{"compound": "first-order saddle point on the gas-phase protolysis pathway from Ta(CH₃)₃Cl₂ + HBr to Ta(CH₃)₃BrCl + HCl", "system": "S = 0 pathway", "method": "ωB97X-D3(BJ)", "length of the forming H–Cl bond [angstrom]": 1.56, "BO_Mayer(H–Cl) of the forming bond": 0.44}